Calculated properties

[HISS] extra C atom at an interstitial site near the amorphous Al₂O₃/amorphous InGaZn₄O₇ interface, 5.7 Å into the amorphous InGaZn4O7 from interface 2, bonded to 3 O at charge +4, bonded to 1 In + 2 O at charge +2 (remark: one site in one model; a metastable level in HSE06; includes a wider rearrangement of the stack; not converged with the cell's size; its depth differs with its charge; the same calculation in HSE06 missed its lab check): thermodynamic transition level ε(+3/+2) relative to the valence band maximum of amorphous InGaZn₄O₇ = 1.20 eV
[r2SCAN] extra C atom at an interstitial site near the amorphous HfO₂/amorphous InGaZn₄O₇ interface, 1.1 Å into the amorphous InGaZn4O7 from interface 2, bonded to 3 O at charge +4, bonded to 1 In + 2 O at charge 0 (remark: one site in one model; a metastable level in HSE06; the glass itself may hold the carrier; includes a wider rearrangement of the stack; the defect moves or rebonds away from this site; not converged with the cell's size; the same calculation in HSE06 missed its lab check): thermodynamic transition level ε(+1/0) relative to the valence band maximum of amorphous InGaZn₄O₇ = 1.24 eV